The initial uptake of HfCl4 after the inhibitor (dimethylamino)trimethylsilane (100 Pa; a layer with a one-molecule gap in each cell wherever it stays) on Si0.5Ge0.5(100)-(2×1), with one H on each dimer atom versus amorphous SiO2 with 4.1 OH per nm² (gas-phase precursor at a pressure of 10 Pa) was studied in transition-state theory on HSE06-D3(BJ)//r²SCAN+rVV10 (no better than guessing on published processes) (remark: r2SCAN+rVV10 missed its lab check on sticking probabilities; first steps on ideal surfaces, not a film's selectivity; one patch of a glass that a learned potential made; the limits are for a further step that takes 1 s or no time; the slab has a lower form; this approach missed its lab check on selectivity; uptake on SiO2 may be too high), where its lower limit of [log10 R$_{uptake}$(H-terminated SiGe) − log10 R$_{uptake}$(SiO$_2$)] at 150 °C equals -11.2, its lower limit of [log10 R$_{uptake}$(H-terminated SiGe) − log10 R$_{uptake}$(SiO$_2$)] at 250 °C equals -8.9, its log10 uptake rate ratio (H-terminated SiGe over SiO$_2$, 150 °C, upper bound) equals -8.9 and its log10 uptake rate ratio (H-terminated SiGe over SiO$_2$, 250 °C, upper bound) equals -7.2.